First-principles data

When the H3O⁺-assisted aqueous hydrolysis of the Sc-O bond in the Sc silicate cluster Sc(OH)2(H2O)-OSi(OH)3 (3 additional explicit water molecules, 1 M etchant, hydrolysis) is calculated with r²SCAN-D4/SMD//B3LYP-D4 (remark: this method missed its lab check; the change with temperature is unreliable; the metal has fewer neighbors than in many solids, so may react far more easily than its film; the metal may hold too few waters; ωB97M-V's barriers on metals are below measured ones; forms with a further bridge, which can be much lower, were left out), the common logarithm of the transition-state theory (TST) rate per bond per second in 1 molar etchant at 80 °C is 5.3 and the common logarithm of the transition-state theory (TST) rate per bond per second in 1 molar etchant at 160 °C is 6.5.
When the aqueous cleavage of the Hf-N bond of Hf(NH2)3-NHHf(NH2)3 (a cluster model of a nitrogen-rich nitride of Hf) by F⁻ (extra explicit waters: 3, etchant: 1 M, path: new group binds to the metal first) is calculated with ωB97M-V/C-PCM//B3LYP-D4 (remark: this method missed its lab check; the change with temperature is unreliable; another path, with a much lower barrier, may be taken instead; the metal has fewer neighbors than in many solids, so may react far more easily than its film; the metal may hold too few waters; ωB97M-V's barriers on metals are below measured ones; forms with a further bridge, which can be much lower, were left out), the common logarithm of the transition-state theory (TST) rate per bond per second in 1 molar etchant at 80 °C is 2.7.
We ran LC-ωPBE-D3(BJ)/SMD//B3LYP-D4 on Ge–O rupture in Ge(GeH3)2(OH)–OGeH3 by OH⁻ in aqueous medium (cluster model, native GeOx) (3 additional explicit water molecules, 1 M etchant, associative mechanism) (remark: this method missed its lab check; the change with temperature is unreliable) and found that its common logarithm of the transition-state theory (TST) rate per bond per second in 1 molar etchant at 80 °C is 4.5.
We ran LC-ωPBE-D3(BJ)/SMD//B3LYP-D4 on Ge-Ge bond cleavage in Ge(GeH3)(OH)2-GeH3 (a cluster model of germanium) by OH⁻ in aqueous solution (2 additional explicit water molecules, 1 M etchant, associative mechanism) (remark: this method missed its lab check; the change with temperature is unreliable; ωB97M-V's barriers for Ge and SiGe are far above those from measured etch rates) and found that its common logarithm of the transition-state theory (TST) rate per bond per second in 1 molar etchant at 80 °C is 1.3.